Computed values

1. orthorhombic Sn₂SeS (space group Pmc2₁): optB86b-vdW volume per atom 25.8 A^3/atom